1. distrontium cuprate (Sr2CuO3) (Immm, no. 71), P substituting for Cu, 1-in-5 replacement: BEEF-vdW density of states within about 0.4 eV of the Fermi level 0.119 states/eV per atom
2. Cu2RhSe4 (P2/m, no. 10), P substituting for Se (next to 2 Cu and 2 Rh), 1-in-16 replacement: GAM density of states within about 0.4 eV of the Fermi level 0.481 states/eV per atom
3. AlGa4Ni (I4/mcm, no. 140): r2SCAN+SOC (remark: doubtful) density of states within about 0.4 eV of the Fermi level 0.191 states/eV per atom
4. B2 CoFe (Pm-3m, no. 221), Nb substituting for Co, 1-in-16 replacement: GGA-PBEsol density of states within about 0.4 eV of the Fermi level 0.939 states/eV per atom, spin polarisation near the Fermi level -57.51 %, net spin moment of the cell 66.9 μB, largest spin moment on one atom 2.721 μB
5. Al5Ba5Sn (P-6m2, no. 187): GGA-PBEsol (remark: doubtful) density of states within about 0.4 eV of the Fermi level 0.474 states/eV per atom
6. Ag4Se5Sn (I4/m, no. 87), neutral missing Ag atom, simulation box of 40 atoms: optPBE-vdW density of states within about 0.4 eV of the Fermi level 0.465 states/eV per atom
7. Ag5AlCu6 (Cm, no. 8): BEEF-vdW (remark: doubtful) density of states within about 0.4 eV of the Fermi level 0.270 states/eV per atom
8. TaMo3Se8 (Pmm2), S substituting for Se (site 3 of 4), 1 in 16: r²SCAN (remark: doubtful: the cells may differ in a second way, such as a distortion that only some of them made, so their differences needn't come from the stated change) density of states within about 0.4 eV of the Fermi level 0.248 states/eV per atom